Computed values

- ordered Sn0.1Si0.4Ge0.5 in Cm: DFT-PBE lattice constant a 13.41 Å, lattice constant b 4.048 Å, lattice constant c 9.911 Å